r2SCAN predicts that Mg2IrAl (space group P63/mmc) has a spectral position of the reflectivity minimum of 660 nm and a reflectivity at the dip wavelength of 39 %.